First-principles data

Crystal & Symmetry & Case & Functional & Result \\
\hline
Sc$_7$CoCl$_{12}$ & R$\bar{3}$, no. 148 & zirconium replacing scandium (next to 5 Cl and 1 Co), 1 in 14 & DFT-HSE06 & substitution energy 0.8 eV \\
Ga$_2$AlN$_3$ & C222$_1$, no. 20 & neutral interstitial hydrogen, 48-atom cell, from the pure elements & DFT-r2SCAN & defect formation energy 3.4 eV \\
In$_2$PSb & P1, no. 1 & sulfur replacing antimony (site 2 of 2), 1 in 9 & DFT-r2SCAN & lattice constant a 6.214 Å; lattice constant b 7.562 Å; lattice constant c 8.806 Å; mean distance from the doped site to its 4 nearest neighbours 2.701 Å; change in volume per atom -0.641 % \\
Sr$_2$CuFeO$_3$S & P4/nmm, no. 129 & (100) slab, 7.7 Å film & DFT-HSE06 & electron affinity 2.6 eV \\
La$_2$RuNi$_3$Si$_4$ & P$\bar{4}$m2, no. 115 & copper replacing nickel (4-fold site), 16.7% Cu & HISS & density of states within about 0.4 eV of the Fermi level 0.357 states/eV per atom \\
BaAs$_3$ & C2/m, no. 12 & - & DFT-PBEsol & bulk modulus 40 GPa \\
Hf$_2$ZrTaS$_8$ & P2/m, no. 10 & lanthanum replacing hafnium (site 1 of 2), 1 in 4 & r2SCAN+D3(BJ) & substitution energy 1.3 eV \\
W$_2$MoGe$_2$Si$_4$ & I4mm, no. 107 & neutral tungsten-on-molybdenum antisite defect, 36-atom cell, from the pure elements & DFT-PBEsol & defect formation energy 0.5 eV \\